DFT results

We ran HSE06 on a Br substitutional on Se (next to 3 Ga) in In₃GaTe₂Se₂ (P3m1, no. 156) (1 out of 8) (remark: doubtful) and found that its net spin moment of the cell is 0.000 μB and its largest spin moment on one atom is 0.000 μB.

When CdZnAl₃GaO₈ (P-1, no. 2) is calculated with PBE, the density is 5.101 g/cm³, the mean distance to the nearest neighbour is 1.892 Å, the lattice constant a is 5.851 Å, the lattice constant b is 5.884 Å, the lattice constant c is 5.941 Å and the mean distance from Ga to its 4 nearest neighbours is 2.025 Å.

We ran LDA on neutral Cu at an interstitial site in Cd₃Hg₂S₄Se (Cm, no. 8) (30-atom supercell, referenced to the pure elements) (remark: doubtful: it includes the strain energy of another functional's geometry) and found that its formation energy is 0.8 eV.

When the (100) face of Zn₃O₂S (Imm2, no. 44) (5.2 Å thick layer) is calculated with PBE+D3(BJ), the electron affinity is 4.0 eV.